DFT results

Within AM05, 4H hexagonal Ag (-2% [0001] uniaxial strain) is found to have a DOS near E_F (about ±0.2 eV) of 0.279 states/eV per atom and an avg. Fermi velocity v_F of 13.46 10⁵ m/s.

Within MS0, Ti3Co4Al (P4/mmm) is found to have a DOS near E_F (about ±0.2 eV) of 0.342 states/eV per atom, an electron spin polarization in an energy window around E_F of 88.43 % and a largest on-site spin moment of 1.225 Bohr magnetons.

Within r2SCAN meta-GGA, B2 CoAl (Pm-3m) (remark: doubtful: the average over energy may be far from the value at the Fermi level itself, and can even change the other way) is found to have a DOS near E_F (about ±0.2 eV) of 0.407 states/eV per atom.

GdNi4In (F-43m) was studied in PBEsol+SOC, where its DOS near E_F (about ±0.2 eV) equals 0.678 states/eV per atom, its largest on-site spin moment equals 6.737 Bohr magnetons and its largest single-atom μ_orb (magnitude) equals 0.035 Bohr magnetons.

Within SOGGA, Ca2MgHgSb4 (I-4m2) (remark: doubtful: the k-mesh, or the interpolation on it, may be too coarse) is found to have a DOS near E_F (about ±0.2 eV) of 0.172 states/eV per atom.

Within WC, Ni2PtSi (Pmma) (remark: doubtful: the cell's symmetry or starting geometry may have kept it from a lower structure) is found to have a DOS near E_F (about ±0.2 eV) of 0.624 states/eV per atom.

Within r2SCAN meta-GGA, Y2Ni4AlSi3 (P-4m2) (+1.6% biaxial strain in the (001) plane, other dimensions held) (remark: doubtful) is found to have a DOS near E_F (about ±0.2 eV) of 0.503 states/eV per atom.

Within optB88-vdW, SnTa2Te5Se (Cm) is found to have a DOS near E_F (about ±0.2 eV) of 0.456 states/eV per atom.

Within LAK, Mn3Si (Pm-3n) (cell parameters taken from Mo3Si) is found to have a DOS near E_F (about ±0.2 eV) of 0.570 states/eV per atom, an electron spin polarization in an energy window around E_F of -63.07 % and a largest on-site spin moment of 3.779 Bohr magnetons. Experimentally, unstrained Mn3Si (DO3, Fm-3m) has an ordered moment of 1.7 μB (for Mn, B site, neutron diffraction).

Within DFT (PBEsol), Cs2Lu2Bi2S (I4/mmm) (+2.4% [100] uniaxial strain) is found to have a DOS near E_F (about ±0.2 eV) of 0.292 states/eV per atom, a total energy per atom referenced to zero strain of 5.046 meV per atom and a uniaxial stress (+ tensile, − compressive) of 1.859 GPa.

Ni5Mn2Sb (I4/mmm) was studied in OFR2, where its DOS near E_F (about ±0.2 eV) equals 0.593 states/eV per atom and its largest on-site spin moment equals 3.380 Bohr magnetons.

Within optB86b-vdW, WC2 (R-3m) (on the lattice of WB2) is found to have a DOS near E_F (about ±0.2 eV) of 0.339 states/eV per atom and an avg. Fermi velocity v_F of 7.417 10⁵ m/s.

Within DFT (PBEsol), NbC (P-6m2) (-0.8% [0001] uniaxial strain) is found to have a DOS near E_F (about ±0.2 eV) of 0.813 states/eV per atom, an avg. Fermi velocity v_F of 3.666 10⁵ m/s, a total energy per atom referenced to zero strain of 1.614 meV per atom and a uniaxial stress (+ tensile, − compressive) of -5.362 GPa.

PbZnSe2 (R-3m) (at 1.5 GPa) was studied in SCAN, where its DOS near E_F (about ±0.2 eV) equals 0.033 states/eV per atom.

Zr3AlN (Cmcm) (+1.6% biaxial strain in the (010) plane) was studied in HSEsol, where its DOS near E_F (about ±0.2 eV) equals 0.400 states/eV per atom.

Within r2SCAN meta-GGA, B2Al2NP3 (P3m1) (-1% [11-20] uniaxial strain) is found to have a DOS near E_F (about ±0.2 eV) of 0.056 states/eV per atom, a total energy per atom referenced to zero strain of 1.156 meV per atom and a uniaxial stress (+ tensile, − compressive) of -2.520 GPa.